Q: What does r²SCAN give for a (201)-oriented Ca$_2$Pd$_2$Bi surface (P4/mbm, no. 127)?
A: The γ$_{surf}$ is 0.7 J m⁻².

Task: estimate the r2SCAN+U result for a (011)-oriented nickel selenate surface (Cmcm, no. 63).
Answer: γ$_{surf}$ 0.6 J m⁻²

Q: What does GGA-PBEsol give for the (110) surface of ZrMnSi2 (Immm)?
A: The γ$_{surf}$ is 2.3 J m⁻².

Task: estimate the r2SCAN+rVV10 result for a (103)-oriented AgZn$_2$AlSe$_4$ surface (I$\bar{4}$, no. 82).
Answer: γ$_{surf}$ 0.6 J m⁻²

Q: What does r2SCAN+U give for a (110)-oriented TiSn$_2$O$_4$ surface (P4$_2$/mbc, no. 135)?
A: The γ$_{surf}$ is 0.3 J m⁻².

Q: What does r²SCAN give for the (010) surface of BaSrPb2O6 (Pmc21)?
A: The γ$_{surf}$ is 0.9 J m⁻².

Task: estimate the r²SCAN result for a (131)-oriented barium dititanate surface (Cmcm, no. 63).
Answer: γ$_{surf}$ 0.5 J m⁻²

Task: estimate the r²SCAN result for the (100) surface of YCu4In (F-43m).
Answer: γ$_{surf}$ 1.6 J m⁻²

Task: estimate the r2SCAN+rVV10 result for a (10$\bar{1}$1)-oriented alpha-silicon nitride surface (remark: may be polar).
Answer: γ$_{surf}$ 3.2 J m⁻²
Experimentally, Si3N4 (phase not stated) has a mean surface energy of 1.8 J/m² (clean powder).

Task: estimate the r2SCAN+rVV10 result for a (100)-oriented CaSi$_7$N$_{10}$ surface (Pc, no. 7).
Answer: γ$_{surf}$ 1.8 J m⁻²

Task: estimate the r²SCAN result for a (11$\bar{2}$0)-oriented V$_3$MoO$_6$ surface (R32, no. 155).
Answer: γ$_{surf}$ 1.6 J m⁻²

Task: estimate the r²SCAN result for the (011) surface of MgTeO4 (P21/c).
Answer: γ$_{surf}$ 1.1 J m⁻²